Calculated properties

When B on Ge's site in alpha-quartz GeO2 (space group P3121) (charge 0, spin 1/2, about C1 symmetry, nucleus: Ge with 4 O at 1.73 to 1.78 Å, 1.78 Å from the atom with the most spin) is calculated with HSE06 (remark: the sign means little, as η is near 1), the CQ(⁷³Ge) is 7.17 MHz and the nuclear quadrupole coupling asymmetry η is 0.97.